First-principles data

We ran ωB97M-V/SMD//B3LYP-D4 with no outer waters on Hf(H3SiO4)2(OH)4²⁻ (aq) (octahedral, singlet, ligand bound by 2 O, protonated at O ×6; ligand, in any protonation state: silicate) and found that its Hf IAO atomic charge is 1.65 e, its ⟨q_IAO(H3SiO4)⟩ per ligand is -0.78 e, its IAO group charge averaged over the hydroxide ligands is -0.52 e and its maximum hydrogen IAO charge is 0.417 e.
When the reaction Ti(CH3)2Cp2(g) + 10 SiH2Cl2(g) → TiSi(s) + CpH(g) + 2 SiHCl3(g) + 7 SiCl2(g) + 7 CH4(g) is calculated with rev-vdW-DF2 (remark: this method missed its lab check, putting depositions too far uphill), the reaction energy (electronic) is 2.47 eV, the reaction free energy at 200 °C with each gas at 1 bar is -1.14 eV, the reaction free energy at 300 °C with each gas at 1 bar is -2.01 eV and the reaction free energy at 400 °C with each gas at 1 bar is -2.87 eV.
We ran r2SCAN+rVV10 on r2SCAN geometries on cleavage along the (100) plane of Cu3Sn in Pmmn (D0a, axes ordered b < c < a, cut across a 1.35 Å interplanar spacing, leaving an Cu/Sn mixed surface on one side and an all-Cu surface on the other) (remark: not checked against measurements) and found that its Griffith work of fracture after relaxation in a 1×1 in-plane cell (both fracture surfaces together) is 2.85 J/m^2, its rigid decohesion energy (sum over both surfaces, no relaxation) is 3.21 J/m^2 and its ideal cleavage strength (rigid separation, estimated at the opening where the r2SCAN stress peaks) is 16.9 GPa.
When a single Cu adatom at a close-packed step on Cu(100) with Ge in every other edge site is calculated with transition-state theory on PBEsol with r2SCAN+rVV10's prefactor (remark: the same calculation in r2SCAN+rVV10 missed its lab check on barriers; the added element's arrangement is assumed), the Γ_edge per path for hops along the step foot at 25 °C is 1.2e+06 s⁻¹.